First-principles data

According to r²SCAN, MgZnO2 (Pmc21) with Al on 12.5% of the Zn sites (2.6×10²¹ cm⁻³) (ordered alloy, periodic array of neutral dopants, at the undoped r2SCAN lattice, no spin-orbit coupling) (remark: not checked against measurements) has an rms electron–defect scattering matrix element of the dopant multiplied by supercell volume Ω, for q = 0.96 Å⁻¹ at 1.88 eV from the conduction band edge of 21 eV Å³.
According to TASK on r²SCAN geometries, P-4m2 Si3Ge with 3.8×10²⁰ N atoms/cm³ occupying 1.04% of the Si positions (ordered alloy, periodic array of neutral dopants, site beside 4 Si, at the undoped r2SCAN lattice, site symmetry m, no spin-orbit coupling) (remark: not checked against measurements; another form is close in energy, and other methods may prefer it) has an rms electron–defect scattering matrix element of the dopant multiplied by supercell volume Ω, for q = 0.57 Å⁻¹ at 0.21 eV from the conduction band edge of 130 eV Å³.
At the HSE06 on r²SCAN geometries level, β-Ga2O3 (C2/m) with V on 8.33% of the Ga sites (3.2×10²¹ cm⁻³) (periodic array of neutral dopants, site beside 6 O, at the undoped r2SCAN lattice, no spin-orbit coupling) (remark: not checked against measurements) shows an rms electron–defect scattering matrix element of the dopant multiplied by supercell volume Ω, for q = 0.87 Å⁻¹ at 1.74 eV from the conduction band edge of 23 eV Å³.
At the LAK on r²SCAN geometries level, hexagonal GaN (P63mc) in which P substitutes for 1.39% of the N (dopant concentration 6.1×10²⁰ cm⁻³) (periodic array of neutral dopants, at the undoped r2SCAN lattice, no spin-orbit coupling) (remark: not checked against measurements) shows an rms electron–defect scattering matrix element of the dopant multiplied by supercell volume Ω, for q = 0.40 Å⁻¹ at 0.65 eV from the conduction band edge of 29 eV Å³.
At the HSE06 on r²SCAN geometries level, ZnSe (F-43m) at 6.25% Al occupancy of the Zn site (1.4×10²¹ Al atoms per cm³) (periodic array of neutral dopants, at the undoped r2SCAN lattice, no spin-orbit coupling) (remark: not checked against measurements) shows an rms electron–defect scattering matrix element of the dopant multiplied by supercell volume Ω, for q = 1.11 Å⁻¹ at 1.25 eV from the conduction band edge of 18 eV Å³.